Simulation summary

According to HSE06, the (100) facet of Ir-In compound IrIn$_3$ (Pnma, orthorhombic) (film thickness 3.7 Å) has a N(E) within ~0.4 eV of E$_F$ of 0.382 states/eV per atom. According to PBEsol, the $\mathrm{P_{Ni}}$ defect (site 2 of 2) in trilayer nickelate La438 (1/6 substitution) has a N(E) within ~0.4 eV of E$_F$ of 0.219 states/eV per atom, an electron spin polarization in an energy window around E$_F$ of -20.75 %, a total magnetic moment per cell of 1.927 Bohr magnetons and a highest spin moment of any atom of 0.816 Bohr magnetons. At the LDA level, a neutral Zn vacancy in V2ZnN (R-3m) (28-atom cell) shows a N(E) within ~0.4 eV of E$_F$ of 0.684 states/eV per atom. At the r2SCAN level, the $\mathrm{Mg_{Mn}}$ defect in V-Mn-Fe-Ga compound VMnFeGa (F$\bar{4}$3m, cubic) (1/8 substitution) (remark: doubtful) shows a N(E) within ~0.4 eV of E$_F$ of 0.638 states/eV per atom, an electron spin polarization in an energy window around E$_F$ of -26.59 %, a total magnetic moment per cell of 31.03 Bohr magnetons and a highest spin moment of any atom of 3.538 Bohr magnetons. According to r2SCAN-L, the W-Zn-Al compound WZnAl$_2$ (I$\bar{4}$m2, tetragonal) has a N(E) within ~0.4 eV of E$_F$ of 0.167 states/eV per atom. According to PBEsol, the $\mathrm{Hg_{Zn}}$ defect (site 1 of 4) in Ir-Cu-Zn compound IrCuZn$_6$ (Pmm2, orthorhombic) (1/24 substitution) has a N(E) within ~0.4 eV of E$_F$ of 0.295 states/eV per atom. According to HISS, the $\mathrm{Ti_{Co}}$ defect in cobalt silicide Co$_3$Si (P6$_3$/mmc, hexagonal) (1/18 substitution) has a N(E) within ~0.4 eV of E$_F$ of 0.297 states/eV per atom. According to PBEsol, Hf substituting for Ti in Ti2IrRhNi2Al2 (P-4m2) (1 in 8) has a N(E) within ~0.4 eV of E$_F$ of 0.773 states/eV per atom.